Calculated properties

crystal  space group  case  method  remark  result
Ti7Sn4  P63/mmc, hexagonal  -  r2SCAN  the magnetic order is undecided  largest atomic moment 0.97 μB; magnetisation 0.03 T; size of the spin polarisation at Fermi level 9 %; lead of parallel spins over the best other order -10 meV per magnetic atom
ScInTe3  Cmc21, orthorhombic  -  optB86b-vdW  -  net moment 0.00 μB per atom
Lu3Zr4N8  C2/m, monoclinic  V_N[0]  r2SCAN  -  change of the net moment by a vacancy 1 μB
Cu2CdGeTe3S  Cm, monoclinic  (001) surface plane  r2SCAN  -  surface energy 0.32 J/m²